Simulation summary

Formula	Space group	Case	Method	Remark	Result	expt.
TiGeO₄	I4̄m2	(001) biaxial strain, ε = +2.4%	rigid-ion Morse (force field)	-	volume 11.0 A^3/atom	-
InBSb2	P-4m2	+1.6% uniaxial strain along [001]	DFT (PBEsol)	-	theoretical energy band gap 0.00 eV	-
CsRb₂Na₃Sb₂	R3̄m	-	PBEsol+D3(BJ)	-	CBM effective mass 0.11 mₑ	-
LiLaAg₂	R3̄m	-	PET-OMAD-S (machine-learned potential)	-	volume 23.0 A^3/atom	-
CaV2O6	C2/m	-	RS-DDH	-	theoretical direct band gap 5.460 eV	-
RbBr₂	I4/mmm	-	r2SCAN meta-GGA	-	lowest optical-branch frequency at the BZ center (negative for an imaginary mode) 19.77 cm⁻¹	-
K2Na2MgZn3P4	Fmm2	+3% uniaxial strain along [100]	r2SCAN meta-GGA	-	volume 21.8 A^3/atom	-
Sc₂CoPd	P4/mmm	-	r2SCAN+SOC	-	theoretical energy band gap 0.00 eV	-
Ti₃Te₅Se	P31m	-	rVV10	-	formation energy per atom -0.72 eV/atom	-
Ti₃Mo₃Ge₂Si	P6̄2m	-	DFT (PBEsol)	without LO-TO splitting	highest optical phonon frequency at Γ 456 cm⁻¹	-
TaNbGe	I4mm	-	PET-OMat-S (machine-learned potential)	-	lowest optical-branch frequency at the BZ center (negative for an imaginary mode) 151.6 cm⁻¹	-
L10 AuCu	P4/mmm	-0.8% uniaxial strain parallel to [001]	HSE06 hybrid DFT	-	lowest optical-branch frequency at the BZ center (negative for an imaginary mode) 131.7 cm⁻¹	-
MgZn₂F₆	P3̄1m	12 GPa	r2SCAN meta-GGA	-	total (electronic + ionic) dielectric constant 6.6	-
Ag₇In	Fm3̄m	-	DFT (PBEsol)	-	room-temperature resistivity 3.9 μΩ cm	-
SnGe₆Si	I4̄	ε_biax = +3% in the (001) plane, all other strains zero	r2SCAN meta-GGA	-	strain energy 20.11 meV per atom; half-trace of the in-plane stress tensor (compression negative) 4.183 GPa	-
VGe₃S₈	Immm	-	MACE-MPA-0 (machine-learned potential)	not the ground state	formation energy per atom -0.18 eV/atom	-
BaAs₃	C2/m	ε_biax = +1.6% in the (001) plane, all other strains zero	r2SCAN meta-GGA	-	DOS near E_F (about ±0.2 eV) 0.042 states/eV per atom; strain energy 4.281 meV per atom; half-trace of the in-plane stress tensor (compression negative) 1.490 GPa	-
YMgB₄	P6/mmm	superlattice with 1/1 periodicity	HISS	-	DOS near E_F (about ±0.4 eV) 0.188 states/eV per atom	-
Ga2SbB2P5	Cm	on the lattice of Ga2AlB2P5	DFT (PBEsol)	-	nearest-neighbor distance averaged over all atoms 2.102 Å; average nearest-neighbor distance at the 4-coordinate Sb site 2.581 Å	-
Rb₂BeO₂	Ibam	-	HSE06 hybrid DFT	-	theoretical direct band gap 3.533 eV; hole effective mass (harmonic mean over directions) 2.686 mₑ; isotropic shear modulus μ (Hill approximation) 12.36 GPa; Hill Young's modulus E_H 31.52 GPa; ν_VRH 0.275; longitudinal sound velocity v_l (polycrystalline) 3.157 km/s	-
Yb₂AgPtSb₂	P4̄m2	-	r2SCAN meta-GGA	-	maximum phonon frequency at Γ (simulation cell) 154.2 cm⁻¹	-
ZrSn₂O₆	P3̄1m	using the ZrGe₂O₆ cell parameters	GW (G0W0 from r2SCAN)	-	theoretical direct band gap 7.282 eV	-
CdZn₃Ge₂O₈	R3̄m	-	r2SCAN meta-GGA	doubtful: two programs disagree under PBEsol	average lattice thermal conductivity at 300 K 4.995 W/mK; lattice thermal conductivity perpendicular to the c axis at 300 K 5.182 W/mK; lattice thermal conductivity parallel to c (300 K) 4.621 W/mK; directionally averaged lattice thermal conductivity at 300 K without isotope scattering 5.046 W/mK	-
tetragonal scheelite BiVO₄	-	(110) biaxial strain, ε = +3%	r2SCAN meta-GGA	-	c lattice constant 11.97 Å; density ρ 6.772 g/cm^3; nearest-neighbor distance averaged over all atoms 1.825 Å; shortest bond length from V to its first coordination sphere 1.688 Å; longest V bond length in the first coordination shell 1.766 Å; ε_zz (z normal to the (110) plane) -1.728 %	unstrained BiVO4 (pucherite, Pbcn): density 6.69 g/cm³; unstrained BiVO4 (tetragonal scheelite type, I41/a): a = 5.147, c = 11.722 Å